Simulation summary

rigid-ion Morse (force field) gives zirconium titanate (I4$_1$/a) a volume of 11 A^3/atom.